Task: estimate the DFT-r2SCAN result for Rb$_{6}$Cu$_{2}$O$_{5}$ (space group Cm, #8).
Answer: magnetization 0.082 T